formula	space group	case	functional	remark	result
Mn at the coincidence interface of Cu(111) with W(110)	-	most stable site, one solute atom per 1.11 nm², matched at 10:8 surface cells, rotated by 5.3°, W strained by -0.3% and -2.3%	r2SCAN meta-GGA	an idealized interface, with no sites tried inside the W	distance from the Mn solute to the nearest Cu atom 2.48 angstrom; distance from the Mn solute to the nearest W atom 2.67 angstrom; Mn solute charge from Bader analysis 0.57 e; local magnetic moment of the Mn solute from Hirshfeld analysis 3.63 μB; Voronoi volume of the Mn solute 12.9 Å³
TaC	Fm-3m	Ni migration by the vacancy mechanism, on Ta's site, paired with a vacancy of Ta, rich limits set by the pure elements or spontaneous vacancies, ignoring other compounds	optB86b-vdW on r2SCAN geometries	the same calculation in r2SCAN missed its lab check; a lower path may be missing; diffusion in real samples may be far faster	activation energy of diffusion with equilibrium vacancies, Ta-rich 7.03 eV; activation energy of diffusion with equilibrium vacancies, C-rich 6.43 eV
transition state of the second step of aqueous silicon–nitrogen bond cleavage by H3PO4 in the silicon nitride model compound Si(OH)3–NH2	-	3 further explicit waters, etchant at 1 mol/L, associative path; at this point: Si-N breaks	B3LYP-D4/C-PCM	-	Si(central)–N(leaving) bond length 2.629 angstrom; magnitude of the imaginary vibrational frequency 104 cm⁻¹
cubic Al	Fm-3m, No. 225	substitutional-interstitial Si-H pair (Si on the Al site), 108-site supercell	r2SCAN meta-GGA	-	pair separation r(Si–H) for the most stable structure identified 4.36 angstrom
cubic intermetallic AuAl2	Fm-3m, No. 225	C bound to the Au vacancy, C next to 6 Al	RPBE on rescaled r2SCAN geometries	not checked against measurements	Eb of interstitial C to the vacancy (no ZPE, Eb > 0 for attraction) 2.14 eV; Eb(C–vacancy) for interstitial C (positive = bound, incl. r²SCAN ZPE) 2.19 eV
2×1-reconstructed Si(001) with rebonded SB steps and no spectator adsorbates	-	reaction CH3* + H* → CH4(g) (recombinative desorption) at the two atoms of the upper terrace's last dimer (Si-CH3 and Ge-H), 4.73 nm² cell	r2SCAN+rVV10	a structure isn't fully relaxed; the steps were kept buckled, though a level form with spins is lower in some methods	E_ZPE(TS) − E_ZPE(initial state) -0.08 eV
monoclinic ZrO2	-	antimony replacing zirconium (Sb(Zr)), charge +1, no free-carrier scattering, 1e20 defects/cm³, averaged over directions	HSE06 (partly with r2SCAN force constants) + T-matrix and Boltzmann transport	the same calculation in r2SCAN missed its lab check on dopants that give free carriers; the defect's scattering is probably a little low; the host's anharmonic force constants fit less well than usual	relative decrease in lattice thermal conductivity κL at room temperature 17 %; additional thermal resistivity at room temperature 19 m K/kW
C40 NbSi2	P6222	-	r2SCAN meta-GGA	not checked against measurements	Nb p-state weight in the summed PDOS at EF 1 %; Nb d-orbital share of the PDOS at EF 72 %; Si-s fraction of the projected DOS at the Fermi energy 2 %; Si p-state weight in the summed PDOS at EF 21 %; Si d-orbital share of the PDOS at EF 3 %